r2SCAN meta-GGA run on CoSi2 [Fm-3m], B trapped at a vacancy of Si, B next to 4 Co and 3 Si (remark: not checked against measurements; the lowest interstitial has a host atom off its site, which may take a high barrier to reach; in the undisturbed crystal it would dissolve less, bind to vacancies much more strongly and perhaps move faster) finished: interstitial B–vacancy binding energy without zero-point correction (positive = attractive) = 1.31 eV, E_bind(B_i–vacancy) incl. ZPE (attraction positive) = 1.31 eV
PBEsol on rescaled r2SCAN geometries run on cubic CoSi (cobalt monosilicide) [No. 198], B bound to the Si vacancy, B next to 7 Co and 6 Si (remark: not checked against measurements) finished: interstitial B–vacancy binding energy without zero-point correction (positive = attractive) = 4.20 eV, trapping energy of interstitial boron at the vacancy (positive if trapping is favourable, including r2SCAN zero-point energy) = 4.27 eV
r2SCAN meta-GGA run on cubic ZrC (zirconium carbide) [No. 225], B bound to the C vacancy, B next to 6 Zr (remark: not checked against measurements) finished: interstitial B–vacancy binding energy without zero-point correction (positive = attractive) = 2.40 eV, E_bind(B_i–vacancy) incl. ZPE (attraction positive) = 2.42 eV
r2SCAN+rVV10 on rescaled r2SCAN geometries run on cubic Au (gold) [No. 225], vacancy-trapped boron, B next to 5 Au (remark: not checked against measurements) finished: interstitial B–vacancy binding energy without zero-point correction (positive = attractive) = 0.18 eV, trapping energy of interstitial boron at the vacancy (positive if trapping is favourable, including r2SCAN zero-point energy) = 0.17 eV
RPBE on rescaled r2SCAN geometries run on orthorhombic TiSi₂ (titanium disilicide) [No. 63], B bound to the Ti vacancy, B next to 3 Si and 3 Ti, host Si displaced off the lattice sites (remark: not checked against measurements) finished: interstitial B–vacancy binding energy without zero-point correction (positive = attractive) = 0.81 eV, trapping energy of interstitial boron at the vacancy (positive if trapping is favourable, including r2SCAN zero-point energy) = 0.85 eV